According to r2SCAN+rVV10, the band of the antisymmetric Si-H stretch of SiH3 bonded to Ge (2 modes per cell) at the reacting site after the step SiH4(g) → SiH3* + H* (at neighbouring atoms of two dimers in one row (bare Si and bare Ge)) on silicon (001) (clean, 2x1 reconstruction) (lateral cell size 2.4 nm²) (remark: not checked against measurements; this method's intensities are noisy on Si and Ge, and weak ones by twofold or more; the product may have lower forms) has an infrared intensity (per cell, field normal to the surface) of 11 km/mol.

According to rev-vdW-DF2, the band of the symmetric N-H stretch of hydrogen-bonded NH2 bonded to Si (one mode per cell) at the reacting site before the step N-MoF5* + N2H4 → N-MoF4(NHNH2)* + HF (earlier: MoF6 binds at N-H and loses F as HF; one surface proton had also moved) on (0001)-oriented β-Si3N4 with 6.0 NH2 and 6.0 NH surface species per nm² (lateral cell size 1.5 nm²) (remark: not checked against measurements) has an infrared intensity (per cell, field normal to the surface) of 2.5 km/mol.